Ca4CN4 (space group Pnma, orthorhombic)
functional: r2SCAN with HSE06 band edges
remark: only lower bounds
p-type doping limit above the VBM: 0.51 eV
n-type Fermi-level limit below the conduction band edge: 0.05 eV

Bi2P4O13 (space group C2/c), (110) surface, ending in 2 O over Bi2O4, from the bulk band edges
functional: DFT-r2SCAN
electron affinity (EA): 2.7 eV